MnFe3B4 [Pm] by r²SCAN → ΔE_f -0.30 eV atom⁻¹
Cd4AlPTe4 [P21] by r2SCAN+rVV10 → ΔE_f -0.51 eV atom⁻¹
HfMnZn2 intermetallic [Pmn21, orthorhombic] by r²SCAN → ΔE_f -0.22 eV atom⁻¹
manganese iron nitride MnFeN [Pmn21, orthorhombic] by r²SCAN → ΔE_f -0.27 eV atom⁻¹
NbV2Ga intermetallic [P42/mmc, tetragonal] by r²SCAN → ΔE_f -0.20 eV atom⁻¹
La2Be2GeSi [P63mc] by r²SCAN → ΔE_f -0.66 eV atom⁻¹
Cu2C3S3 [P-1] by r²SCAN → ΔE_f 0.03 eV atom⁻¹
NiCuAuSe [Cmmm] by r2SCAN+rVV10 → ΔE_f 0.00 eV atom⁻¹
iron tantalum oxide Fe6Ta4O19 [P-31m, trigonal] by HSE → ΔE_f -2.19 eV atom⁻¹
Nb2O3I4 [C2/c] by r2SCAN+D4 → ΔE_f -1.65 eV atom⁻¹
FeScRuO5 [P21/c] by r2SCAN+U → ΔE_f -2.09 eV atom⁻¹
Ir2VO7 [Pnma] by r2SCAN+rVV10 → ΔE_f -1.41 eV atom⁻¹